DFT results

DFT-PBEsol predicts that monoclinic cobalt palladium nickel silicide (CoPdNi2Si4) [Pm] (under biaxial strain of +1.5% in the (001) plane) has a volume of 12.6 Å³/atom.
MACE-MPA-0 (machine-learned potential) predicts that orthorhombic intermetallic LaOsAl4 [Pmma] (under biaxial strain of +2.4% in the (010) plane) has a volume of 19.7 Å³/atom.
DFT-r2SCAN gives tetragonal intermetallic NiAgAl4 [P4/mmm] a volume of 16.7 Å³/atom.
r2SCAN+rVV10 gives monoclinic C6H10S2 [P2_1/c] (under biaxial strain of -0.75% in the (001) plane) a volume of 10.3 Å³/atom.